Calculated properties

At the DFT-r2SCAN level, the Σ9 (114)[1-10] symmetric tilt grain boundary in bcc Mo (pulled along its normal at 0 K with the lateral lattice held, 36-site bicrystal 4.5 Å across at its narrowest with boundaries 14 Å apart, 450 eV cutoff, strain counted from the clean bicrystal's length) shows a distance between the Mo-Mo neighbours that the load stretches most (at 0% strain) of 3.12 Å and a centre-to-nearest-nucleus radius of the biggest void at 0% elongation of 2.1 Å.